[CCSD(T)//ωB97X-D3(BJ)] the gas-phase dissociative electron attachment e⁻ + Cu(CO) → Cu⁻ + CO (remark: not checked against measurements): thermochemical threshold at 0 K = -0.81 eV
[PBEsol + Landauer transport] Σ19 (532)[-111] symmetric tilt grain boundary in CsCl-type IrAl (remark: the same calculation in r2SCAN missed its lab check on pure metals' clean boundaries; may not be converged): areal resistance = 5.90 fΩ m², mean probability of electron backscattering at the interface = 65.9 %, Landauer conductance per unit cross-sectional area = 0.1117 ×10¹⁵ S/m²
[r2SCAN on r2SCAN+rVV10 geometries] bare Co(0001) slab, Si atom (in ClSi; bonded to Cl, and to 3 Co of the surface) of reacted Si2Cl6 (split into Cl3Si2 (on Co) and 3 × Cl (on Co)), surface coverage 1.19 nm⁻² (remark: other products may be lower): Bader atomic charge q(Si) in the electronic ground state = 1.06 e, q_Bader(Si) with the core hole (hole charge included) = 0.19 e, core-hole-induced increase in the adsorbate's Bader electron count (overestimates CT) = 1.51
[r2SCAN+rVV10] rutile TiO₂ with 2 La_Ti and 1 V_O per 16-f.u. cell, lowest-energy config. found, stress σ = 0, s.g. P1 (remark: not checked against measurements; the rutile cell is partly reconstructed; the rutile cell can't hold a distortion that may lower it): average Ti–ligand bond length = 1.918 Å, shortest Ti bond length = 1.778 Å, Ti-site ECoN = 5.1, maximum titanium offset with respect to its site in the ideal structure = 0.62 Å, average La–ligand bond length = 2.382 Å, shortest La bond length = 2.295 Å
[r2SCAN+rVV10] MeOH adsorbed on Si(111), with one H on each top Si atom, non-dissociative adsorption, θ = 0.87 nm⁻²: adsorption-induced deformation energy of the surface = 0.01 eV, deformation energy of the adsorbate = 0.00 eV, interaction energy between the distorted adsorbate and distorted surface = -0.20 eV, non-local van der Waals contribution to the adsorption energy = -0.12 eV, change in vibrational zero-point energy (ZPE) due to adsorption = 0.02 eV, maximum harmonic frequency of the adsorbate = 3787 cm-1
[PBEsol + Boltzmann transport with a constant mean free path] hexagonal zirconium monophosphide (No. 194), relaxed using the r2SCAN functional (remark: the same calculation in r2SCAN missed its lab check): effective carrier density derived from the magnitude of the averaged Hall coefficient at 295 K = 0.714 ×10²² cm⁻³, Hall mobility μH at 295 K per nanometer of mean free path = 3.33 cm² V⁻¹ s⁻¹
[HSE06 ΔSCF on r2SCAN geometries] amorphous mixed oxide of indium, gallium and zinc in the atomic proportions 2:1:2, O atom (neighbours Zn at 1.97 Å (which has 4 O), Zn at 2.04 Å (5 O), In at 2.11 Å (5 O), In at 2.18 Å (6 O)), pristine, quenched model 4 (remark: not checked against measurements; a learned potential made the glass): XPS chemical shift ΔEb of the O 1s level relative to its mean in the defect-free film = 0.14 eV
[ωB97X-D3(BJ)] gaseous Co(OH)2⁻, triplet, anion of: dihydroxocobalt: distance from central Co to ligand O = 1.845 Å, O-Co-O bond angle = 180 degrees
[r2SCAN+rVV10] α-cristobalite SiO2(101) with 4.9 single silanols per nm², band of the antisymmetric C-H stretch of CH3 bonded to O (4 modes per cell) at the reacting site after the step O-H* + SiPh(OMe)3 → O-SiPh(OMe)2* + MeOH, 1.6 nm² cell (remark: such values missed their lab check in r2SCAN+rVV10; the product may have lower forms): harmonic freq. (intensity-weighted avg.) = 3108 cm-1, anharmonic vibrational frequency in the Morse approximation = 2978 cm-1, harmonic wavenumber after deuteration (H → D) = 2306 cm-1
[B2GP-PLYP-D3(BJ)//ωB97X-D3(BJ)] ion-pair production in the gas phase (e + In(CF₃)₃ → In(CF₃)₂⁺ + CF₃⁻ + e) (remark: not checked against measurements): thermochemical threshold at 0 K = 8.34 eV
[transition-state theory on r2SCAN+rVV10] amorphous Si3N4 with 4.3 NH2 and 4.3 NH per nm², reaction N-H* + Hf(NMe2)4 → N-Hf(NMe2)3* + HNMe2 (Hf(NMe2)4 = tetrakis(dimethylamido)hafnium) at a full inhibitor layer of methanesulfonic acid (bound by MeSO3H + NH2* → CH3SO3* + NH3; 3.4 per nm²), 1.16 nm² cell, gas at 10 Pa (remark: not checked against measurements; its edge-sharing tetrahedra may be unusually reactive; one patch of a glass that a learned potential made; the slab has a lower form; with estimated vibrations): log10 of the net rate per site in s⁻¹ at 150 °C, for this reaction in the absence of competing ones = -22.7, log10 of the net rate per site in s⁻¹ at 250 °C, for this reaction in the absence of competing ones = -19.6, log10 of the net rate per site in s⁻¹ at 350 °C, for this reaction in the absence of competing ones = -17.4
[r2SCAN + dilute-defect thermodynamics] PdAl (No. 198), 0.2 at.% Pd-rich (remark: this method missed its lab check on diffusion in compounds): effective activation energy for diffusion via the Pd interstitial at 300 °C (formation + migration) = 3.32 eV
[r2SCAN+rVV10] HfS₂/HfS₂ bilayer in AbC CbA registry with the top layer rotated in plane by 180°, vertical pressure Pz = 1 GPa, site labels in bottom-up order, uppercase anions (remark: not checked against measurements): relative stacking energy (enthalpy) with AbC AcB set to zero = 95.36 meV per unit cell, d_int (distance between the layers' facing atomic planes) = 3.419 Å
[transition-state theory on rev-vdW-DF2//r2SCAN+rVV10] a-TiO₂ with a surface OH coverage of 4.1 per nm², reaction O-[C4H12NSi]* + MoO2Cl2 → O-MoOCl2(O[C4H12NSi])* at a full inhibitor layer of bis(dimethylamino)dimethylsilane (bound by SiMe2(NMe2)2 + H* → SiC4H12N* + C2H7N; 2.0 per nm²), less one molecule per cell,, 1.46 nm² supercell, gas pressure 10 Pa (remark: not checked against measurements; one patch of a glass that a learned potential made; with estimated vibrations): log10 of the rate constant from the adsorbed state in s⁻¹ at 400 °C = 4.9
[r²SCAN] h-BN (P63/mmc), N on B's site, at the measured lattice, charge 0, atom: B with 3 N at 1.44 to 1.45 Å, 2.5 Å from the defect: ground-state q_Bader(B) = 2.21 e, Bader charge difference Δq of B (defective minus pristine crystal) = -0.01 e
[r²SCAN] 3C-SiC:Bi (F-43m, [Bi] = 1.8×10²¹ cm⁻³, 3.7% of C sites), neutral dopants arranged periodically, fixed undoped r2SCAN cell, without spin-orbit interaction (remark: not checked against measurements): electron Fermi energy referenced to the conduction band edge = 0.611 eV